Simulation summary

According to r2SCAN+rVV10, K3VS4 (I-43m) has a net magnetization of 0.00 μB per atom. At the r2SCAN+rVV10 level, orthorhombic ordered Rb0.2K0.8Cl (Pmmn) shows a formation energy from the elements of -2.25 eV per atom. According to r2SCAN meta-GGA, orthorhombic La5NiSnAs (Fmmm) has a mass density of 6.57 g/cm^3, a ΔE vs. competing phases of 44 meV atom⁻¹, an E_coh of 4.58 eV per atom and a total density of states (TDOS) at EF of 0.74 per eV per atom. At the r2SCAN meta-GGA level, Th3P4-type Gd3S4 shows a largest local moment of 6.98 μB, a magnetic polarization J of 0.00 T, a magnitude of the spin polarization at the Fermi level of 0.0 % and a magnetic energy difference ΔE = E_other − EFM (lowest-energy other order) of -11 meV per magnetic atom. According to r2SCAN meta-GGA, hexagonal La2In (P6_3/mmc) has a B0 of 42 GPa. In experiments on LiI (Fm-3m), the density is 4.06 g/cm³ (B1) and the cohesive energy is 536.62 kJ/mol, or 2.7808 eV per atom (298 K). According to r2SCAN meta-GGA, NaCl-type lithium iodide has a mass density of 4.08 g/cm^3 and an E_coh of 2.78 eV per atom. At the DFT (PBE) level, tetragonal TmIr4B4 (P4_2/nmc) (remark: 4f moments left out) shows a net magnetization of 0.00 μB per atom. At the r2SCAN+D4 level, monoclinic Lu(OH)Cl2 (C2/m) shows an energy cost of exfoliation per unit area (ΔE_exf) of 7.0 meV/Å². Experimentally, CrF2 (P21/c) has a formation enthalpy of -757 kJ/mol, or -2.62 eV/atom (298 K). According to r2SCAN meta-GGA, CrF2 (P42/mnm) has a formation energy from the elements of -2.66 eV per atom. According to DFT (PBE), cubic LaCuO3 (Pm-3m) has a net magnetization of 0.00 μB per atom. According to r2SCAN meta-GGA, U6Co6Ni3B4 (P6/mmm) has a largest local moment of 1.65 μB, a magnetic polarization J of 0.24 T, a magnitude of the spin polarization at the Fermi level of 35 % and a magnetic energy difference ΔE = E_other − EFM (lowest-energy other order) of -44.8 meV per magnetic atom. According to r2SCAN+U, trigonal NiMnUO6 (P312) has a largest local moment of 2.71 μB, a magnetic polarization J of 0.00 T and a magnetic energy difference ΔE = E_other − EFM (lowest-energy other order) of -3.9 meV per magnetic atom. According to r2SCAN meta-GGA, SrTi2Ge2 (I4/mmm) has a mass density of 4.97 g/cm^3, a ΔE vs. competing phases of 137 meV atom⁻¹, an E_coh of 4.38 eV per atom and a total density of states (TDOS) at EF of 0.43 per eV per atom. According to r2SCAN meta-GGA, orthorhombic Lu7Pt10 (Cmce) (ISPIN = 1) has a formation energy from the elements of -1.28 eV per atom. According to HSE06 hybrid DFT, orthorhombic Tl2BaI4 (Cmmm) has a theoretical bandgap of 3.04 eV. At the r2SCAN meta-GGA level, orthorhombic Ir3Si (Pnma) shows an atomic volume of 13.8 Å³/atom.